Q: What does LAK on r2SCAN geometries give for an In atom (bonded to 4 O and 1 H; to 6 O without the defect; 1.93 Å from the defect) at an O vacancy holding two H (charge 0; as two H on metals; the missing O was bonded to 2 In and 2 Zn; nearest metals Zn at 2.1 Å, In at 2.2 Å, Zn at 2.6 Å, In at 3.2 Å and Ga at 3.4 Å) in amorphous InGaZnO4 of low density (5.24 g/cm³) (remark: such values missed their lab check, which had only other elements; a learned potential made the glass; includes a lasting rearrangement of the glass; the sign means little, as η is near 1)?
A: The ¹¹⁵In NMR quadrupolar coupling parameter C_Q is -193 MHz.